First-principles data

clean InP(110), reaction Zn(CH3)2(g) → ZnCH3* + CH3* (dissociative adsorption; ZnCH3 goes to the P atom and CH3 to the In atom) at two top atoms that face each other across a trough (bare In and bare P), 1.47 nm² cell by ωB97M-V//r²SCAN+rVV10 (remark: not checked against measurements) -> ΔE_ads before reaction (negative if bound) -0.96 eV, energy of the product relative to the separated reactants -0.86 eV
ordered Hf0.5Zr0.5O2 (Pc, No. 7), Ta(Hf) center, polar orthorhombic phase, Hf and Zr in alternate (001) planes, charge 0, spin 1/2, about C1 symmetry, nucleus: Zr with 7 O at 2.04 to 2.26 Å, 3.92 Å from the atom with the most spin by HSE (remark: not checked against measurements) -> quadrupole interaction constant eQV_zz/h for zirconium-91 17.1 MHz, η_EFG 0.68